r²SCAN+rVV10 gives Si₃Te₂Se (P3̄m1) a density of 5.14 g/cm³, an energy above competing phases of 399 meV/atom, a cohesive energy of 3.47 eV/atom and a states at Fermi level of 0.12 per eV per atom.
DFT-r2SCAN predicts that Ca₆Ag₁₆N (Im3̄m) has a density of 7.03 g/cm³, an energy above competing phases of -15 meV/atom, a cohesive energy of 3.06 eV/atom and a states at Fermi level of 0.30 per eV per atom.
DFT-r2SCAN gives Pd₃InC (Pm3̄m) a density of 10.19 g/cm³, a cohesive energy of 4.47 eV/atom and a states at Fermi level of 0.379 per eV per atom.
r²SCAN+rVV10 gives stibnite-type BiSbSe₃ a density of 6.67 g/cm³, an energy above competing phases of 10 meV/atom and a cohesive energy of 3.04 eV/atom.
DFT-r2SCAN predicts that ZnInAlO₄ (Imma) has a density of 5.82 g/cm³, an energy above competing phases of 88 meV/atom and a cohesive energy of 4.94 eV/atom.
DFT-r2SCAN predicts that Ag₁₆BiMg₇O₃₂ (I4̄) has a density of 6.65 g/cm³, an energy above competing phases of 83 meV/atom, a cohesive energy of 3.50 eV/atom and a states at Fermi level of 0.15 per eV per atom.
r²SCAN+rVV10 predicts that NiTiTe₂ (Pmna) has a density of 6.62 g/cm³, an energy above competing phases of -29 meV/atom, a cohesive energy of 4.38 eV/atom and a states at Fermi level of 0.23 per eV per atom.
DFT-r2SCAN predicts that Al₂S₃ (R3̄c) has a density of 2.89 g/cm³ and a cohesive energy of 4.42 eV/atom. When it is measured, the density is 2.36 g/cm³ (γ). When Al2S3 (P61) is measured, the cohesive energy is 4.59 eV per atom (heats of formation).